Calculated properties

PBE+D2 predicts that Al3PAs2 in P3m1 has a direction-averaged hole mass mh (harmonic mean) of 0.279 m0.
PET-OMat-S (machine-learned potential) predicts that PtFeB2 in Amm2, No. 38 has an enthalpy of formation of -0.08 eV atom⁻¹.
GFN1-xTB (tight binding) predicts that AlB3N2P2 in P3m1 (-1.2% biaxial strain in the (0001) plane) has an atomic volume of 10.6 Å3/atom.
PBEsol gives IrO2 in P42/mnm (-1% uniaxial strain along [110]) a density of electronic states g(E) within roughly 0.2 eV on either side of the Fermi level of 0.468 states/eV per atom, an E_strained − E_unstrained of 1.618 meV per atom and an axial stress under uniaxial loading (tensile positive) of -4.965 GPa.